First-principles data

| Crystal | Space group | Method | Real part of the dielectric function at 633 nm | ε2 at 633 nm |
|---|---|---|---|---|
| Ag2Mg3Ca | P6/mmm, No. 191 | r²SCAN | -14 | 9.2 |
| Pd3LaGe2 | P6_3/mmc, No. 194 | r²SCAN | -3.2 | 13 |
| Au5Ge2Sb2 | C2/m, No. 12 | r²SCAN | -12 | 21 |
| ZnNiMgSc | F-43m, No. 216 | r²SCAN | -5.2 | 10 |
| GaV3Hf2 | R-3m, No. 166 | r²SCAN | -1.6 | 21 |
| Ba3Zn4 | Cmcm | r²SCAN | -9.2 | 14 |
| AlCuBa2 | R3m, No. 160 | r2SCAN+rVV10 | -8.6 | 8.1 |
| ErIrGe2 | Immm | r²SCAN | 7.6 | 13 |
| RhMgGe | I4/mmm, No. 139 | r²SCAN | 1.3 | 18 |
| Ir2V3Ta3 | Pmm2, No. 25 | r²SCAN | -2.6 | 42 |
| AlIn3Sr | I4mm, No. 107 | r²SCAN | 1.5 | 29 |
| Sr2RhPdIn4 | Amm2 | r²SCAN | -1.6 | 13 |